First-principles data

According to transition-state theory on rev-vdW-DF2//r2SCAN+rVV10, MoCl5 adsorbed on a full inhibitor layer of butanethiol (bound by BuSH → C4H9S* + ½ H2; 5.4 per nm²) on bare Pt(111) (1.67 nm² cell) (remark: not checked against measurements; each molecule is taken to wait as the bound ion; the adsorbed precursor is ionized, so this holds only at about one per cell; with estimated vibrations) has an Arrhenius activation energy E_a,des for desorption of the intact molecule, T = 400 °C of 0.97 eV, a log10 of the rate coefficient for molecular desorption in s⁻¹ at 250 °C of 7.5, a log10 of the rate coefficient for molecular desorption in s⁻¹ at 400 °C of 9.6 and a log10 of the rate coefficient for molecular desorption in s⁻¹ at 550 °C of 10.9.
According to transition-state theory on r2SCAN+rVV10, MoCl5 adsorbed on a full inhibitor layer of benzaldehyde (bound by benzaldehyde → benzaldehyde*; 2.2 per nm²), less one molecule per cell, on bare TiN(100) (1.78 nm² cell) (remark: not checked against measurements; the inhibitors move aside, over an unknown barrier; with estimated vibrations) has an Arrhenius activation energy E_a,des for desorption of the intact molecule, T = 400 °C of 5.60 eV, a log₁₀ of the Arrhenius prefactor for desorption of the intact molecule, in s⁻¹, at 400 °C of 19.3, a log10 of the rate coefficient for molecular desorption in s⁻¹ at 250 °C of -34.7, a log10 of the rate coefficient for molecular desorption in s⁻¹ at 400 °C of -22.7 and a log10 of the rate coefficient for molecular desorption in s⁻¹ at 550 °C of -15.1.
At the transition-state theory on optB88-vdW//r2SCAN+rVV10 level, MoCl5 adsorbed on a full inhibitor layer of benzenethiol (bound by PhSH → C6H5S* + ½ H2; 2.0 per nm²), less one molecule per cell, on bare Mo(110) (1.54 nm² cell) (remark: not checked against measurements; its electronic state is in doubt; with estimated vibrations) shows an Arrhenius activation energy E_a,des for desorption of the intact molecule, T = 400 °C of 6.27 eV, a log10 of the rate coefficient for molecular desorption in s⁻¹ at 250 °C of -42.4, a log10 of the rate coefficient for molecular desorption in s⁻¹ at 400 °C of -28.9 and a log10 of the rate coefficient for molecular desorption in s⁻¹ at 550 °C of -20.4.
At the transition-state theory on HSE06-D3(BJ)//r2SCAN+rVV10 level, HfCl4 adsorbed on a full inhibitor layer of benzoic acid (bound by PhCOOH + OH* → C7H5O2* + H2O; 5.0 per nm²), less one molecule per cell, on amorphous HfO2 with 6.7 OH per nm² (1.19 nm² cell) (remark: not checked against measurements; one patch of a glass that a learned potential made; with estimated vibrations) shows an Arrhenius activation energy E_a,des for desorption of the intact molecule, T = 250 °C of 0.55 eV, a log10 of the rate coefficient for molecular desorption in s⁻¹ at 150 °C of 9.9, a log10 of the rate coefficient for molecular desorption in s⁻¹ at 250 °C of 11.2 and a log10 of the rate coefficient for molecular desorption in s⁻¹ at 350 °C of 12.0.
According to transition-state theory on optB88-vdW//r2SCAN+rVV10, MoCl5 adsorbed on 0.50 ML O/W(110) in the (2×1) phase (3-fold hollow sites) (A = 1.13 nm² per cell) (remark: not checked against measurements) has an Arrhenius activation energy E_a,des for desorption of the intact molecule, T = 250 °C of 1.87 eV, a log10 of the rate coefficient for molecular desorption in s⁻¹ at 150 °C of -5.0, a log10 of the rate coefficient for molecular desorption in s⁻¹ at 250 °C of -0.7, a log10 of the rate coefficient for molecular desorption in s⁻¹ at 350 °C of 2.2 and a log10 of the rate coefficient for molecular desorption in s⁻¹ at 450 °C of 4.2.
At the transition-state theory on ωB97M-V//r2SCAN+rVV10 level, H2 adsorbed on a full inhibitor layer of butanoic acid (bound by nPrCOOH + OH* → C4H7O2* + H2O; 0.7 per nm²) on methylated amorphous SiO2 (a model of SiOCH), with 2.8 Si-CH3 and 1.4 OH per nm² (1.45 nm² cell) (remark: r2SCAN+rVV10 missed its lab check on layers' densities and losses; one patch of a glass that a learned potential made; the slab may have a lower form) shows an Arrhenius activation energy E_a,des for desorption of the intact molecule, T = 250 °C of 0.02 eV, a log10 of the rate coefficient for molecular desorption in s⁻¹ at 150 °C of 11.9, a log10 of the rate coefficient for molecular desorption in s⁻¹ at 250 °C of 12.0, a log10 of the rate coefficient for molecular desorption in s⁻¹ at 350 °C of 12.0 and a log10 of the rate coefficient for molecular desorption in s⁻¹ at 450 °C of 12.0.
According to transition-state theory on ωB97M-V//r2SCAN+rVV10, MoF6 adsorbed on GaN(0001), with OH on three in four of the top Ga atoms and H2O on the rest (1.05 nm² cell) (remark: not checked against measurements; includes a surface proton's move; the polar slab has an unscreened field; the slab has a lower form) has an Arrhenius activation energy E_a,des for desorption of the intact molecule, T = 250 °C of 1.54 eV, a log10 of the rate coefficient for molecular desorption in s⁻¹ at 150 °C of 0.6, a log10 of the rate coefficient for molecular desorption in s⁻¹ at 250 °C of 4.2, a log10 of the rate coefficient for molecular desorption in s⁻¹ at 350 °C of 6.5 and a log10 of the rate coefficient for molecular desorption in s⁻¹ at 450 °C of 8.2.
At the transition-state theory on r2SCAN+rVV10 level, bis(ethylcyclopentadienyl)ruthenium adsorbed on a full inhibitor layer of acetone (bound by acetone → C3H5O* + ½ H2; 4.4 per nm²), less one molecule per cell, on bare Ru(0001) (1.57 nm² cell) (remark: not checked against measurements; with estimated vibrations) shows an Arrhenius activation energy E_a,des for desorption of the intact molecule, T = 250 °C of 0.95 eV, a log₁₀ of the Arrhenius prefactor for desorption of the intact molecule, in s⁻¹, at 250 °C of 18.2, a log10 of the rate coefficient for molecular desorption in s⁻¹ at 150 °C of 6.9, a log10 of the rate coefficient for molecular desorption in s⁻¹ at 250 °C of 9.1 and a log10 of the rate coefficient for molecular desorption in s⁻¹ at 350 °C of 10.5.
At the transition-state theory on r2SCAN+rVV10 level, bis(ethylbenzene)molybdenum adsorbed on 4H-SiC(0001) with 1 ML of H (one atop each surface Si) (A = 0.98 nm² per cell) (remark: not checked against measurements; a structure isn't fully relaxed; crowded by its periodic images; on the hexagonally stacked one of this polytype's two terraces) shows an Arrhenius activation energy E_a,des for desorption of the intact molecule, T = 250 °C of 0.63 eV, a log₁₀ of the Arrhenius prefactor for desorption of the intact molecule, in s⁻¹, at 250 °C of 17.7, a log10 of the rate coefficient for molecular desorption in s⁻¹ at 150 °C of 10.1, a log10 of the rate coefficient for molecular desorption in s⁻¹ at 250 °C of 11.6 and a log10 of the rate coefficient for molecular desorption in s⁻¹ at 350 °C of 12.6.
At the transition-state theory on optB88-vdW//r2SCAN+rVV10 level, bis(ethylcyclopentadienyl)ruthenium adsorbed on a full inhibitor layer of butanethiol (bound by BuSH → C4H9S* + ½ H2; 7.0 per nm²), less one molecule per cell, on clean Rh(111) (A = 0.99 nm² per cell) (remark: not checked against measurements; its electronic state is in doubt; r2SCAN+rVV10's magnetism here may be an artefact; the reference layer relaxed to a lower form; with estimated vibrations) shows an Arrhenius activation energy E_a,des for desorption of the intact molecule, T = 250 °C of 0.81 eV, a log10 of the rate coefficient for molecular desorption in s⁻¹ at 150 °C of 8.5, a log10 of the rate coefficient for molecular desorption in s⁻¹ at 250 °C of 10.4 and a log10 of the rate coefficient for molecular desorption in s⁻¹ at 350 °C of 11.6.
According to transition-state theory on optB88-vdW//r2SCAN+rVV10, bis(ethylbenzene)molybdenum adsorbed on a-Si3N4 with 4.3 F/nm² and 4.3 NH/nm² (A = 1.16 nm² per cell) (remark: not checked against measurements; a structure isn't fully relaxed; crowded by its periodic images; one patch of a glass that a learned potential made; the slab has a lower form) has an Arrhenius activation energy E_a,des for desorption of the intact molecule, T = 250 °C of 1.09 eV, a log10 of the rate coefficient for molecular desorption in s⁻¹ at 150 °C of 4.9, a log10 of the rate coefficient for molecular desorption in s⁻¹ at 250 °C of 7.4, a log10 of the rate coefficient for molecular desorption in s⁻¹ at 350 °C of 9.1 and a log10 of the rate coefficient for molecular desorption in s⁻¹ at 450 °C of 10.3.
According to transition-state theory on r2SCAN+rVV10, bis(ethylcyclopentadienyl)ruthenium adsorbed on a full inhibitor layer of aniline (bound by aniline → aniline*; 1.3 per nm²), less one molecule per cell, on clean Ir(111) (A = 1.59 nm² per cell) (remark: not checked against measurements; with estimated vibrations) has an Arrhenius activation energy E_a,des for desorption of the intact molecule, T = 250 °C of 1.24 eV, a log₁₀ of the Arrhenius prefactor for desorption of the intact molecule, in s⁻¹, at 250 °C of 18.2, a log10 of the rate coefficient for molecular desorption in s⁻¹ at 150 °C of 3.5, a log10 of the rate coefficient for molecular desorption in s⁻¹ at 250 °C of 6.3 and a log10 of the rate coefficient for molecular desorption in s⁻¹ at 350 °C of 8.2.
At the transition-state theory on optB88-vdW//r2SCAN+rVV10 level, methoxo(methyl)bis(methylcyclopentadienyl)hafnium adsorbed on Si(100)-(2×1) with one Si–OH and one Si–H per dimer and all Si–OH sites along the same edge of the row (A = 1.18 nm² per cell) (remark: not checked against measurements) shows an Arrhenius activation energy E_a,des for desorption of the intact molecule, T = 250 °C of 1.12 eV, a log10 of the rate coefficient for molecular desorption in s⁻¹ at 150 °C of 6.8, a log10 of the rate coefficient for molecular desorption in s⁻¹ at 250 °C of 9.4, a log10 of the rate coefficient for molecular desorption in s⁻¹ at 350 °C of 11.1 and a log10 of the rate coefficient for molecular desorption in s⁻¹ at 450 °C of 12.3.
According to transition-state theory on optB88-vdW//r2SCAN+rVV10, bis(ethylcyclopentadienyl)ruthenium adsorbed on a full inhibitor layer of 1,2-ethanedithiol (bound by ethanedithiol → C2H5S2* + ½ H2; 6.1 per nm²), less one molecule per cell, on bare Cu(111) (1.48 nm² cell) (remark: not checked against measurements; the reference layer relaxed to a lower form; with estimated vibrations) has an Arrhenius activation energy E_a,des for desorption of the intact molecule, T = 250 °C of 0.94 eV, a log10 of the rate coefficient for molecular desorption in s⁻¹ at 150 °C of 7.1, a log10 of the rate coefficient for molecular desorption in s⁻¹ at 250 °C of 9.2 and a log10 of the rate coefficient for molecular desorption in s⁻¹ at 350 °C of 10.7.
At the transition-state theory on ωB97M-V//r2SCAN+rVV10 level, HfCl4 adsorbed on a full inhibitor layer of aniline (bound by aniline → C6H6N* + H*; 2.7 per nm²), less one molecule per cell, on bare amorphous Al2O3 (1.11 nm² cell) (remark: not checked against measurements; one patch of a glass that a learned potential made; with estimated vibrations) shows an Arrhenius activation energy E_a,des for desorption of the intact molecule, T = 250 °C of 1.97 eV, a log10 of the rate coefficient for molecular desorption in s⁻¹ at 150 °C of -5.5, a log10 of the rate coefficient for molecular desorption in s⁻¹ at 250 °C of -1.0 and a log10 of the rate coefficient for molecular desorption in s⁻¹ at 350 °C of 2.1.
According to transition-state theory on rev-vdW-DF2//r2SCAN+rVV10, bis(ethylcyclopentadienyl)ruthenium adsorbed on a full inhibitor layer of butanethiol (bound by BuSH + OH* → C4H9S* + H2O; 5.8 per nm²), less one molecule per cell, on hydroxylated hexagonal La2O3(0001) slab with a surface OH concentration of 10.0 nm⁻² (A = 1.20 nm² per cell) (remark: not checked against measurements; the slab has a lower form; the surface has many forms, and lower ones may exist; with estimated vibrations) has an Arrhenius activation energy E_a,des for desorption of the intact molecule, T = 250 °C of 0.62 eV, a log10 of the rate coefficient for molecular desorption in s⁻¹ at 150 °C of 10.9 and a log10 of the rate coefficient for molecular desorption in s⁻¹ at 250 °C of 12.3.
At the transition-state theory on HSE06-D3(BJ)//r2SCAN+rVV10 level, MoCl5 adsorbed on a full inhibitor layer of 3-hexyne (bound by hexyne + H* → C6H11*; 2.7 per nm²), less one molecule per cell, on amorphous WO3 with 4.1 OH per nm² (a model of tungsten's native oxide) (1.46 nm² cell) (remark: not checked against measurements; one patch of a glass that a learned potential made; with estimated vibrations) shows an Arrhenius activation energy E_a,des for desorption of the intact molecule, T = 400 °C of 0.90 eV, a log10 of the rate coefficient for molecular desorption in s⁻¹ at 250 °C of 9.4, a log10 of the rate coefficient for molecular desorption in s⁻¹ at 400 °C of 11.4 and a log10 of the rate coefficient for molecular desorption in s⁻¹ at 550 °C of 12.6.
At the transition-state theory on rev-vdW-DF2//r2SCAN+rVV10 level, bis(cyclopentadienyl)ruthenium adsorbed on amorphous MoO3 with 4.1 OH per nm² (a model of molybdenum's native oxide) (1.46 nm² cell) (remark: not checked against measurements; a structure isn't fully relaxed; an electron probably moves on adsorption; one patch of a glass that a learned potential made; the adsorbed molecule is an ion) shows an Arrhenius activation energy E_a,des for desorption of the intact molecule, T = 250 °C of 0.73 eV, a log10 of the rate coefficient for molecular desorption in s⁻¹ at 150 °C of 7.2, a log10 of the rate coefficient for molecular desorption in s⁻¹ at 250 °C of 8.8, a log10 of the rate coefficient for molecular desorption in s⁻¹ at 350 °C of 9.9 and a log10 of the rate coefficient for molecular desorption in s⁻¹ at 450 °C of 10.7.
At the transition-state theory on rev-vdW-DF2//r2SCAN+rVV10 level, bis(cyclopentadienyl)ruthenium adsorbed on clean (100) surface of TiC (A = 1.21 nm² per cell) (remark: not checked against measurements) shows an Arrhenius activation energy E_a,des for desorption of the intact molecule, T = 250 °C of 0.47 eV, a log10 of the rate coefficient for molecular desorption in s⁻¹ at 150 °C of 10.3, a log10 of the rate coefficient for molecular desorption in s⁻¹ at 250 °C of 11.4, a log10 of the rate coefficient for molecular desorption in s⁻¹ at 350 °C of 12.1 and a log10 of the rate coefficient for molecular desorption in s⁻¹ at 450 °C of 12.6.
According to transition-state theory on optB88-vdW//r2SCAN+rVV10, (2,4-dimethylpentadienyl)(ethylcyclopentadienyl)ruthenium adsorbed on bare C54-TiSi2(001) (1.57 nm² cell) (remark: not checked against measurements; its electronic state is in doubt; the adsorbed molecule has a nearly broken bond; the slab has a lower form) has an Arrhenius activation energy E_a,des for desorption of the intact molecule, T = 250 °C of 2.74 eV, a log10 of the rate coefficient for molecular desorption in s⁻¹ at 150 °C of -13.6, a log10 of the rate coefficient for molecular desorption in s⁻¹ at 250 °C of -7.4, a log10 of the rate coefficient for molecular desorption in s⁻¹ at 350 °C of -3.2 and a log10 of the rate coefficient for molecular desorption in s⁻¹ at 450 °C of -0.1.
At the transition-state theory on r2SCAN+rVV10 level, MoOCl4 adsorbed on hydroxylated rutile SnO2(110) carrying 4.7 terminal OH per nm² and 4.7 bridging OH per nm² (A = 1.29 nm² per cell) (remark: not checked against measurements; a lower, reacted state exists; includes a surface proton's move; sensitive to the slab's thickness) shows an Arrhenius activation energy E_a,des for desorption of the intact molecule, T = 250 °C of 1.20 eV, a log₁₀ of the Arrhenius prefactor for desorption of the intact molecule, in s⁻¹, at 250 °C of 17.3, a log10 of the rate coefficient for molecular desorption in s⁻¹ at 150 °C of 3.0, a log10 of the rate coefficient for molecular desorption in s⁻¹ at 250 °C of 5.8, a log10 of the rate coefficient for molecular desorption in s⁻¹ at 350 °C of 7.6 and a log10 of the rate coefficient for molecular desorption in s⁻¹ at 450 °C of 8.9.